Compound & Space group & Functional & Result \\
\hline
scandium cobalt silicide (Sc$_2$CoSi$_3$) & Cm & DFT (r2SCAN) & EFG V$_{zz}$ (Co) -2.34 ×10²¹ V/m²; asymmetry parameter of the electric field gradient at Co 0.64; size of the Co NMR quadrupolar coupling C$_Q$ 23.7 MHz; highest NQR transition frequency for Co 4.86 MHz \\
AgZn$_6$Al$_2$ intermetallic & C2/m & DFT (r2SCAN) & EFG V$_{zz}$ (Ag) 5.76 ×10²¹ V/m²; asymmetry parameter of the electric field gradient at Ag 0.98; EFG V$_{zz}$ (Al) 2.57 ×10²¹ V/m²; asymmetry parameter of the electric field gradient at Al 0.52; size of the Al NMR quadrupolar coupling C$_Q$ 9.13 MHz; highest NQR transition frequency for Al 2.61 MHz \\
Sc8Fe2Rh & C2/m & DFT (r2SCAN) & EFG V$_{zz}$ (Fe) -0.15 ×10²¹ V/m²; asymmetry parameter of the electric field gradient at Fe 0.35; EFG V$_{zz}$ (Rh) -21.8 ×10²¹ V/m²; asymmetry parameter of the electric field gradient at Rh 0.77 \\
Ba$_2$Sr$_2$Au$_3$ intermetallic & I2$_1$3 & DFT (r2SCAN) & EFG V$_{zz}$ (Ba) -4.64 ×10²¹ V/m²; asymmetry parameter of the electric field gradient at Ba 0.00; size of the Ba NMR quadrupolar coupling C$_Q$ 26.5 MHz; highest NQR transition frequency for Ba 13.2 MHz; EFG V$_{zz}$ (Sr) -0.76 ×10²¹ V/m²; asymmetry parameter of the electric field gradient at Sr 0.00 \\